PbSc4Hf2O12 (space group P1), Vac_O^{0}
functional: r2SCAN
M_tot(with vacancy) − M_tot(pristine): 0.00 μB

Rb2CuFeF6 (space group Fm-3m)
functional: r2SCAN+U
maximum local magnetic moment: 3.97 μB
saturation magnetisation μ_0M_s: 0.00 T
energy by which FM order is favored over the best competing order: -10 meV per magnetic atom

NiSnF6 (space group R-3)
functional: r2SCAN
maximum local magnetic moment: 1.73 μB
saturation magnetisation μ_0M_s: 0.00 T
energy by which FM order is favored over the best competing order: -2 meV per magnetic atom

AgCu3I4 (space group I-42m)
functional: r2SCAN
modulus of rigidity: 12 GPa
elastic modulus (E): 32 GPa